First-principles data

orthorhombic ZnCdSSe (#25) / DFT-r2SCAN / Debye temperature from elastic wave velocities: 247.3 K
Be2Cd2Se3Te (Pmm2) / DFT-PBE / Debye temperature from elastic wave velocities: 251.6 K
cubic rubidium trifluoromanganate / DFT-r2SCAN / Debye temperature from elastic wave velocities: 375.0 K [measured: Debye temperature 376.6 K (perovskite (cubic), 295 K, from elastic constants, from room-temperature elastic constants, Hill average)]
orthorhombic GaBNSb (#31) / DFT-PBEsol / Debye temperature from elastic wave velocities: 470.5 K
InAlPSb (Pmm2), on the lattice of InGaPSb / DFT-PBEsol / Debye temperature from elastic wave velocities: 281.8 K
tetragonal CuPbPF (#123) / DFT-PBEsol / Debye temperature from elastic wave velocities: 262.5 K
orthorhombic calcium dichloride (#58) / DFT-PBEsol / Debye temperature from elastic wave velocities: 258.4 K
trigonal WTiN (#156) / DFT-PBEsol / Debye temperature from elastic wave velocities: 512.4 K
bcc elemental iron (#229) / DFT-PBEsol / Debye temperature from elastic wave velocities: 520.2 K [measured: Debye temperature 460 K (α, calorimetric, specific heat)]
tetragonal CuNb2 (#123) / DFT-PBEsol / Debye temperature from elastic wave velocities: 274.6 K
tetragonal NaSbO3 (sodium metaantimonate) (#127) / MACE-MPA-0 (machine-learned potential) / Debye temperature from elastic wave velocities: 608.2 K
B2 ScCu (#221) / DFT-PBE / Debye temperature from elastic wave velocities: 359.6 K